- triclinic PtGe<sub>13</sub>Si<sub>17</sub>P (P1, No. 1): DFT (r2SCAN) ΔH<sub>f</sub> 0.00 eV/atom
- trigonal Ba<sub>3</sub>Bi<sub>2</sub>ZnO<sub>9</sub> (P-3m1, No. 164): DFT (r2SCAN) ΔH<sub>f</sub> -1.98 eV/atom
- tetragonal CaMgGa<sub>3</sub> (I-4m2, No. 119): DFT (r2SCAN) ΔH<sub>f</sub> -0.44 eV/atom
- tetragonal CeBiO<sub>2</sub>Cl<sub>2</sub> (P4mm, No. 99): r²SCAN+U ΔH<sub>f</sub> -2.48 eV/atom